Computed values

formula & case & functional & remark & result \\
\hline
SiO₂-on-silicon system with (110) substrate orientation & Si vacancy (charge -1; spin moment 1 μB; 2.9 Å into the Si from the interface; nearest its centre are Si at 1.8 Å, Si at 2.1 Å and Si at 2.2 Å) in a stack & PBEsol on HSE06 geometries & atoms' shifts narrowly missed their lab check; one small model of the interface & change in initial-state Si 2p binding energy caused by the defect at one atom 1.8 Å from its centre 0.37 eV; change in initial-state Si 2p binding energy caused by the defect at one atom 2.1 Å from its centre 0.03 eV; initial-state Si 2p core-level shift (CLS) in binding energy due to the defect for a single atom at 2.2 Å from its centre (lower in value of 2 inequivalent sites there) -0.48 eV; initial-state Si 2p core-electron binding energy shift (ΔCEBE) induced by the defect on one atom lying 2.2 Å from its centre, the higher in value of 2 classes at that radius -0.39 eV; change in initial-state O 1s binding energy caused by the defect at one atom 2.6 Å from its centre 0.02 eV; change in initial-state Si 2p binding energy caused by the defect at one atom 3.4 Å from its centre -0.02 eV \\
SiO2 on the polar faces of 4H-SiC (model 4) & regular C-C bond with added NH (charge 0; 0.1 Å into the 4H-SiC from the interface at the Si face (0001) of 4H-SiC; nearest its centre are N at 0.9 Å, C at 0.9 Å and H at 1.2 Å) in a stack & PBEsol on HSE06 geometries & atoms' shifts narrowly missed their lab check; one small model of the interface; a bond of the stack has broken; the named bond stays whole, and another breaks & change in initial-state Si 2p binding energy caused by the defect at one atom 4.0 Å from its centre 0.07 eV; change in initial-state Si 2p binding energy caused by the defect at one atom 4.2 Å from its centre 0.06 eV \\